Calculated properties

Within DFT (PBEsol), tetragonal Lu2SnTe (I-42d) is found to have a lowest q = 0 optical phonon frequency ν_opt (minus sign if imaginary) of 18.14 cm⁻¹.
Within DSH, MgAl2O4 spinel (Fd-3m) (+1.5% uniaxial strain along [111]) is found to have a R(589 nm) of 5.110 %, a real refractive index (589 nm) of 1.584, a 589 nm extinction coefficient of 0.000, a real refractive index (193 nm) of 1.676 and a 193 nm extinction coefficient of 0.000. Measurements on unstrained MgAl2O4 (spinel, Fd-3m) find a refractive index of 1.718 (at 589 nm, red gem spinel).
Within HSE06+D3(BJ), rhombohedral Sc6SnTe10 (R-3m) is found to have a theoretical direct gap Eg,dir of 1.332 eV.
tetragonal AlFe4Si3 (P4/mmm) (-0.8% biaxial strain parallel to (100)) was studied in MACE-MPA-0 (machine-learned potential), where its average volume per atom equals 10.4 Å^3/atom.
triclinic C10H6Se2 (P-1) (at p = 0.5 GPa) was studied in TPSSh, where its theoretical direct gap Eg,dir equals 3.038 eV.
Within HSE06 hybrid DFT, Sr3Ru2O7 (I4/mmm) (+1.8% shear strain between [110] and [001]) is found to have a magnetic moment per atom of 0.33 Bohr magnetons per atom.
Cs2TlAlCl6 (Fm-3m) was studied in GLLB-SC, where its theoretical VBM–CBM gap equals 6.37 eV.
ZnSnO3 (R32) was studied in DFT (PBEsol), where its average volume per atom equals 11.4 Å^3/atom.